Computed values

rutile-type PdF2 [P4_2/mnm, #136], transition: Néel by r2SCAN fit to orders => mean-field Néel temperature T_N from energy mapping 419 K, Curie–Weiss temperature ΘCW from exchange parameters fitted to magnetic orderings -589 K, magnon bandwidth W from a fit to the energies of magnetic configurations 125 meV, magnon velocity from energy mapping 45.6 km s⁻¹
Co2(PO4)F [I41/amd], transition: Néel by r2SCAN+U fit to orders, mean field => mean-field Néel temperature T_N from energy mapping 59 K
tetragonal IrMgSr2O6 [I4/m, #87], transition: Néel by r2SCAN fit to orders, mean field => mean-field Néel temperature T_N from energy mapping 184 K
orthorhombic MnKO2 [Pmmn, #59], transition: Néel by r2SCAN+U+rVV10 fit to orders, mean field => mean-field Néel temperature T_N from energy mapping 198 K